Formula & Case & Method & Remark & E$_{ZPL}$ (electron capture, initial charge +2) [eV] & E$_{rel}$ (e⁻ capture at q = +2) [eV] & Mean energy of the phonons coupled to electron capture by a center of charge +2 [meV] & Lower-bound estimate of the Huang–Rhys parameter S for electron trapping in charge state +2 & Classical CC-diagram barrier to nonradiative electron trapping by a defect of charge +2 [eV] & 300 K emission peak width (FWHM) for capture of a CBM electron by the +2 charge state [eV] \\
\hline
beta-SiC & Nb dopant on a C site & r²SCAN with HSE06 band edges & a charge may not be stable & 1.37 & 0.39 & 56 & 6.9 & 0.63 & 0.39 \\